Al3P2As [C222], at 1.5 GPa / PBEsol (remark: without LO-TO splitting) / top optical phonon: 444 cm-1